When tetragonal Ni2HfCa (P4/mmm, No. 123) is calculated with SevenNet-0 (machine-learned potential), the ΔH_f is -0.29 eV per atom.

We ran rMS-RPBEl on a neutral nickel antisite on the indium site (Ni_In) in tetragonal In4AgNi (P4/mmm, No. 123) (24-atom supercell) and found that its mean density of states in a window of roughly ±0.4 eV centred on E_F is 0.477 states/eV per atom.

When the (001) surface of Ca2Ag3In2 (C2/m) (19.6 Å film) is calculated with GGA-PBEsol, the calculated band gap is 0.00 eV.

We ran HSE06 hybrid DFT on a neutral vacant germanium site (Va_Ge) (next to 1 Ge, 2 Rh and 2 Ru) in tetragonal RhRu3La2Ge4 (P-4m2, No. 115) (relative to the pure elements, supercell of 30 atoms) (remark: doubtful: it includes the strain energy of another functional's geometry) and found that its formation energy E_f is 4.16 eV.

We ran HSE06 hybrid DFT on Pt2Ni12Si7 (P-6) (remark: doubtful: it relaxed to a cell whose proportions differ from the given one's by over 8%) and found that its ΔH_f is -0.58 eV per atom.

When CaMg2Cu2 (I4/mmm) is calculated with r²SCAN+D3(BJ)-ATM, the ΔH_f is -0.06 eV per atom.

When monoclinic Mo4WNb2Ta (P2/m, No. 10) is calculated with r2SCAN meta-GGA, the mean nearest-neighbour (NN) distance of niobium for a coordination number of 8 is 2.774 Å and the mean nearest-neighbour (NN) distance of tungsten for a coordination number of 8 is 2.760 Å.

When S substituting for N (site 1 of 2) in CoN2O2I (Pnma) (1 in 16) is calculated with HSE06+D3(BJ) (remark: doubtful: the cells may be in different spin or electronic states, so their differences needn't come from the stated change), the calculated largest E_g near the Fermi energy is 1.493 eV, the calculated energy gap between occupied and unoccupied states is 1.493 eV and the largest on-site spin moment is 1.684 Bohr magnetons.